Computed values

a cluster of 3 Mn atoms on a 1L h-BN sheet (energetically best arrangement flat on the substrate) was studied in r²SCAN+rVV10, where its minimum intra-cluster Mn-Mn bond length equals 2.78 Å, its minimum distance to surface N atoms equals 3.09 Å, its net Bader charge of the cluster equals 0.13 e, its net spin magnetization of the cluster by Hirshfeld partitioning equals 14.7 Bohr magnetons and its cluster adhesion energy referenced to the unrelaxed gas-phase cluster in its supported shape (positive means bound) equals 0.59 eV.
Mn_5 on clean TiN(100) (minimum-energy piled-up or vertical arrangement) was studied in r²SCAN+rVV10, where its minimum intra-cluster Mn-Mn bond length equals 2.62 Å, its minimum distance to surface N atoms equals 1.98 Å, its net Bader charge of the cluster equals 0.52 e, its net spin magnetization of the cluster by Hirshfeld partitioning equals 12.6 Bohr magnetons and its cluster adhesion energy referenced to the unrelaxed gas-phase cluster in its supported shape (positive means bound) equals 7.26 eV.
a 4-atom Mn cluster on monolayer WSe2 (lowest flat-lying form) was studied in r²SCAN+rVV10, where its minimum intra-cluster Mn-Mn bond length equals 2.63 Å, its minimum distance to surface Se atoms equals 2.56 Å, its net Bader charge of the cluster equals 1.51 e, its net spin magnetization of the cluster by Hirshfeld partitioning equals 0.1 Bohr magnetons and its cluster adhesion energy referenced to the unrelaxed gas-phase cluster in its supported shape (positive means bound) equals 2.07 eV.
5-atom Mn nucleus on a W(110) substrate (energetically best arrangement flat on the substrate) was studied in r²SCAN+rVV10, where its minimum intra-cluster Mn-Mn bond length equals 2.74 Å, its minimum distance to surface W atoms equals 2.55 Å, its net Bader charge of the cluster equals 1.02 e, its net spin magnetization of the cluster by Hirshfeld partitioning equals 4.6 Bohr magnetons and its cluster adhesion energy referenced to the unrelaxed gas-phase cluster in its supported shape (positive means bound) equals 14.25 eV.
a 4-atom Mn cluster on bare GaN(10-10) (lowest heaped or upright form) was studied in r²SCAN+rVV10, where its minimum intra-cluster Mn-Mn bond length equals 2.54 Å, its minimum distance to surface N atoms equals 1.93 Å, its net Bader charge of the cluster equals 1.17 e, its net spin magnetization of the cluster by Hirshfeld partitioning equals 8.1 Bohr magnetons and its cluster adhesion energy referenced to the unrelaxed gas-phase cluster in its supported shape (positive means bound) equals 5.85 eV.
Within r²SCAN+rVV10, a 5-atom Mn cluster on graphene (lowest heaped or upright form) is found to have a minimum intra-cluster Mn-Mn bond length of 2.52 Å, a minimum distance to surface C atoms of 2.33 Å, a net Bader charge of the cluster of 1.45 e, a net spin magnetization of the cluster by Hirshfeld partitioning of 2.1 Bohr magnetons and a cluster adhesion energy referenced to the unrelaxed gas-phase cluster in its supported shape (positive means bound) of 1.57 eV.
Within r²SCAN+rVV10, 5-atom Mn nucleus on a Ru(0001) substrate (energetically best arrangement flat on the substrate) (remark: the program warned about an electronic state) is found to have a minimum intra-cluster Mn-Mn bond length of 2.79 Å, a minimum distance to surface Ru atoms of 2.50 Å, a net Bader charge of the cluster of 2.10 e, a net spin magnetization of the cluster by Hirshfeld partitioning of 4.4 Bohr magnetons and a cluster adhesion energy referenced to the unrelaxed gas-phase cluster in its supported shape (positive means bound) of 14.24 eV.
Within r²SCAN+rVV10, a 4-atom Mn cluster on monolayer WS2 (lowest flat-lying form) is found to have a minimum intra-cluster Mn-Mn bond length of 2.71 Å, a minimum distance to surface S atoms of 2.42 Å, a net Bader charge of the cluster of 1.66 e, a net spin magnetization of the cluster by Hirshfeld partitioning of 8.3 Bohr magnetons and a cluster adhesion energy referenced to the unrelaxed gas-phase cluster in its supported shape (positive means bound) of 2.61 eV.